DFT results

We ran DFT-HSE06 on neutral Si<sub>Ge</sub> in ordered Sn<sub>0.5</sub>Ge<sub>0.25</sub>Si<sub>0.25</sub> [Ama2] (32-atom cell, from the pure elements) (remark: doubtful: it includes the strain energy of another functional's geometry) and found that its defect formation enthalpy ΔH<sub>f</sub> is 0.17 eV. We ran DFT-PBEsol on neutral V<sub>Ru</sub> in La<sub>2</sub>Ru<sub>2</sub>Al [Immm] (35-atom cell, from the pure elements) and found that its defect formation enthalpy ΔH<sub>f</sub> is 0.79 eV.